| compound | case | method | remark | result |
|---|---|---|---|---|
| substitutional Mn at an Al site of the coincidence interface joining Al-terminated θ-phase CuAl₂(001) to Ta-terminated WC-structured TaN(0001) | Γ = 1/1.08 atoms/nm², 3:15 interface supercell, twisted by 15°, TaN lattice strained 0.1% and -3.7% | PBEsol | not checked against measurements; an idealized interface, with no sites tried inside the TaN | energy of the solute at its most stable segregation site minus that on a substitutional site in bulk CuAl₂ -0.43 eV |
| Ni substituting for Al at the (211) twin boundary in θ-CuAl2 | substituting on the most compressed Al site, one solute atom per 0.74 nm² | r2SCAN | not checked against measurements | E_seg relative to a substitutional site in bulk CuAl₂ (negative if bound) -0.76 eV |
| Ru-for-Cu substitution at the Al-terminated θ-CuAl₂(001) ∥ 2L graphene CSL interface | one solute per 1.08 nm² of interface, 3:20 surface-cell match, rotation angle 15°, graphene under 3.5% and -0.4% in-plane strain | r2SCAN+rVV10 | not checked against measurements; an idealized interface, with no sites tried inside the graphene | energy of the solute at its most stable segregation site minus that on a substitutional site in bulk CuAl₂ -0.21 eV |